Computed values

| crystal | space group | case | method | net Bader atomic charge of Cu, site with 8 Cu plus 4 Pt nearest neighbors [e] | Bader charge of Pt on the site beside 12 Cu [e] |
|---|---|---|---|---|---|
| Cu3Pt | Pm-3m | L12 structure | r²SCAN | 0.22 | -0.67 |